two-atom system of uncharged Ar and Cs in free space, lowest electronic state found, relative to the separate atoms
functional: scalar-relativistic Hartree-Fock
remark: not checked against measurements
interaction energy (0.6 Å apart): 1017.5 eV
interaction energy (0.7 Å apart): 622.2 eV
interaction energy (0.8 Å apart): 409.3 eV
interaction energy (0.9 Å apart): 281.4 eV
interaction energy (1 Å apart): 198.9 eV
interaction energy (1.1 Å apart): 141.1 eV

two-atom system of uncharged K and Bi in free space, lowest electronic state found, relative to the separate atoms
functional: scalar-relativistic MP2
remark: not checked against measurements; lacks spin-orbit coupling, which matters here
interaction energy (3 Å apart): -0.715 eV

an isolated pair of neutral K and Kr atoms, lowest electronic state found, relative to the separate atoms
functional: scalar-relativistic CCSD(T)
remark: not checked against measurements
interaction energy (0.4 Å apart): 2468.7 eV
interaction energy (0.45 Å apart): 1768.0 eV
interaction energy (0.5 Å apart): 1281.9 eV
interaction energy (0.6 Å apart): 734.2 eV
interaction energy (0.7 Å apart): 461.7 eV
interaction energy (0.8 Å apart): 306.6 eV

two-atom system of uncharged Kr and Rb in free space, lowest electronic state found, relative to the separate atoms
functional: scalar-relativistic MP2
remark: not checked against measurements
interaction energy (0.7 Å apart): 677.0 eV
interaction energy (0.8 Å apart): 425.9 eV
interaction energy (0.9 Å apart): 283.6 eV
interaction energy (1 Å apart): 194.5 eV
interaction energy (1.1 Å apart): 135.4 eV
interaction energy (1.2 Å apart): 96.17 eV

two-atom system of uncharged Be and Ag in free space, lowest electronic state found, relative to the separate atoms
functional: scalar-relativistic Hartree-Fock
remark: not checked against measurements
interaction energy (0.125 Å apart): 8638.5 eV
interaction energy (0.15 Å apart): 6268.8 eV
interaction energy (0.2 Å apart): 3711.6 eV
interaction energy (0.25 Å apart): 2390.2 eV
interaction energy (0.3 Å apart): 1584.4 eV
interaction energy (0.35 Å apart): 1079.9 eV

two-atom system of uncharged Cl and Nb in free space, lowest electronic state found, relative to the separate atoms
functional: scalar-relativistic MP2
remark: not checked against measurements
interaction energy (1.4 Å apart): 18.32 eV
interaction energy (1.5 Å apart): 10.24 eV
interaction energy (2 Å apart): -3.729 eV

two-atom system of uncharged Si and Sc in free space, lowest electronic state found, relative to the separate atoms
functional: scalar-relativistic PBE0
remark: not checked against measurements
interaction energy (0.15 Å apart): 10317.8 eV
interaction energy (0.2 Å apart): 5909.0 eV
interaction energy (0.25 Å apart): 3735.2 eV
interaction energy (0.3 Å apart): 2563.8 eV
interaction energy (0.35 Å apart): 1791.0 eV
interaction energy (0.4 Å apart): 1258.5 eV

two-atom system of uncharged S and Lu in free space, lowest electronic state found, relative to the separate atoms
functional: scalar-relativistic PBE0
remark: not checked against measurements
interaction energy (2 Å apart): -4.436 eV